Calculated properties

[r²SCAN] Ga4Nb2C5 (R-3m): net magnetic moment μ = 0.00 μB per atom
[r2SCAN+U] V2MnBaO8 (C2/m) (remark: the magnetic order is undecided): net magnetic moment μ = 0.25 μB per atom
[r²SCAN] Mg3GeN3 (R-3): net magnetic moment μ = 0.00 μB per atom
[r²SCAN] Zr2BN (Cmcm): net magnetic moment μ = 0.00 μB per atom